Calculated properties

WRu3Al2 [No. 123], biaxially strained by -2% in the (100) plane / r²SCAN / average volume per atom: 13.6 Å3/atom
ScHf2Ir3 [No. 123] / r²SCAN+SOC / average volume per atom: 17.1 Å3/atom
Sn7C [No. 215] / TM / average volume per atom: 29.1 Å3/atom
BiSF [P3m1] / vdW-DF-cx / average volume per atom: 19.9 Å3/atom